Simulation summary

DD-PBE0 on HSE06 geometries run on hafnium zirconium oxide HfZrO4 [Pc, monoclinic], W dopant on a Hf site neighboring the H interstitial (W_Hf–H_i), polar orthorhombic phase, Hf and Zr in alternate (001) planes, charge -1, spin 1, about C1 symmetry, nucleus: O with 2 Zr at 2.01 to 2.14 Å, 1 W at 2.05 Å and 1 H at 2.30 Å, 2.05 Å from the atom with the most spin finished: isotropic ¹⁷O hyperfine constant A_iso = -5.07 MHz, uniaxial hyperfine constant b of the oxygen-17 nucleus (A∥ = a + 2b) = 3.44 MHz, atomic spin population (Voronoi partitioning) = 0.099 electrons
DD-PBE0 on HSE06 geometries run on α-Al2O3 [R-3c, rhombohedral], Mo interstitial (Mo_i), charge +1, spin 1/2, about Ci symmetry, nucleus: O with 4 Al at 1.87 to 2.17 Å and 1 Mo at 2.12 Å, 2.12 Å from the atom with the most spin, mean of 2 alike finished: isotropic ¹⁷O hyperfine constant A_iso = -1.33 MHz, uniaxial hyperfine constant b of the oxygen-17 nucleus (A∥ = a + 2b) = -5.41 MHz, nuclear quadrupole coupling constant of ¹⁷O = -1.18 MHz, atomic spin population (Voronoi partitioning) = 0.042 electrons
hybrid DFT (HSE06) run on HfSiO4 [I41/amd], Al on Si's site next to B on Si's site, charge -1, spin 1/2, about Cs symmetry, nucleus: O with 1 B at 1.45 Å and 2 Hf at 2.13 to 2.25 Å, 2.5 Å from the atom with the most spin, mean of 2 alike finished: isotropic ¹⁷O hyperfine constant A_iso = -3.79 MHz, uniaxial hyperfine constant b of the oxygen-17 nucleus (A∥ = a + 2b) = -7.87 MHz, nuclear quadrupole coupling constant of ¹⁷O = -4.07 MHz, quadrupole asymmetry parameter = 0.50, atomic spin population (Voronoi partitioning) = 0.043 electrons, PAW-sphere s spin population of the atom = 0.001 electrons
PBEsol on HSE06 geometries run on ferroelectric orthorhombic HfO2, Ti dopant on a Hf site neighboring a Zr dopant on a Hf site (Ti_Hf–Zr_Hf), charge +1, spin 1/2, about C1 symmetry, nucleus: O with 1 Ti at 1.88 Å, 1 Hf at 2.22 Å and 1 Zr at 2.51 Å, 2.3 Å from the atom with the most spin (remark: a lower, rearranged state exists; the electron may be partly the host's own) finished: isotropic ¹⁷O hyperfine constant A_iso = -25.0 MHz, uniaxial hyperfine constant b of the oxygen-17 nucleus (A∥ = a + 2b) = -49.5 MHz, nuclear quadrupole coupling constant of ¹⁷O = -4.64 MHz, atomic spin population (Voronoi partitioning) = 0.326 electrons
DD-PBE0 on HSE06 geometries run on m-O2Zr, Ti dopant on a Zr site neighboring a missing O atom (Ti_Zr–V_O), charge -1, spin 1/2, on the O site with 3 Zr at a mean 2.09 Å, about C1 symmetry, nucleus: O with 3 Zr at 2.11 to 2.22 Å and 1 Ti at 2.22 Å, 2.22 Å from the atom with the most spin finished: isotropic ¹⁷O hyperfine constant A_iso = -0.53 MHz, uniaxial hyperfine constant b of the oxygen-17 nucleus (A∥ = a + 2b) = -2.28 MHz, nuclear quadrupole coupling constant of ¹⁷O = -0.64 MHz, atomic spin population (Voronoi partitioning) = 0.020 electrons
DD-PBE0 on HSE06 geometries run on c-BN, C dopant on a B site neighboring an O dopant on a N site (C_B–O_N), charge +1, spin 1/2, about C3v symmetry, nucleus: O with 3 B at 1.53 Å, part of the defect, 2.16 Å from the atom with the most spin finished: isotropic ¹⁷O hyperfine constant A_iso = -109 MHz, uniaxial hyperfine constant b of the oxygen-17 nucleus (A∥ = a + 2b) = -13.4 MHz, nuclear quadrupole coupling constant of ¹⁷O = 7.58 MHz, atomic spin population (Voronoi partitioning) = 0.082 electrons
DD-PBE0 on HSE06 geometries run on α-quartz O2Si, Ga dopant on a Si site neighboring the Cu interstitial (Ga_Si–Cu_i), charge -1, spin 1/2, about C1 symmetry, nucleus: O with 1 Si at 1.60 Å, 1 Ga at 1.85 Å and 1 Cu at 1.96 Å, 1.96 Å from the atom with the most spin (remark: this charge is never the stable one) finished: isotropic ¹⁷O hyperfine constant A_iso = -34.8 MHz, uniaxial hyperfine constant b of the oxygen-17 nucleus (A∥ = a + 2b) = -3.35 MHz, atomic spin population (Voronoi partitioning) = 0.021 electrons
PBEsol on HSE06 geometries run on rock salt MgO, Li dopant on a Mg site neighboring a Ti dopant on a Mg site (Li_Mg–Ti_Mg), charge 0, spin 1/2, about Cs symmetry, nucleus: O with 1 Ti at 2.05 Å, 4 Mg at 2.06 to 2.11 Å and 1 Li at 2.21 Å, 2.05 Å from the atom with the most spin finished: isotropic ¹⁷O hyperfine constant A_iso = 2.66 MHz, uniaxial hyperfine constant b of the oxygen-17 nucleus (A∥ = a + 2b) = -5.07 MHz, nuclear quadrupole coupling constant of ¹⁷O = -0.88 MHz, atomic spin population (Voronoi partitioning) = 0.034 electrons